Computed values

Crystal	Space group	System	expt.	Functional	Remark	Result
HfSn2S6	R-3	sheet, 1 layer	-	r²SCAN+rVV10	-	ionisation energy 7.15 eV
frohbergite (iron ditelluride)	-	-	formation enthalpy -17.2 kcal/mol (298 K)	LDA	doubtful: it includes the strain energy of another functional's geometry	formation energy per atom -0.30 eV atom⁻¹
Zn4MgO5	#44	V_Zn (q = 0) center (site 2 of 2), 30-atom supercell	-	GGA-PBEsol	doubtful: the moment doesn't fit the electron count, so bands are partly filled on this k-mesh	total spin magnetic moment of the cell 1.778 μ_B; highest spin magnetic moment among all atomic sites 0.243 μ_B
In	Im-3m	(111) surface, 5.5 Å film	-	PBE+D3(BJ)	doubtful	D(E) averaged from about 0.2 eV below to about 0.2 eV above EF 0.579 states/eV per atom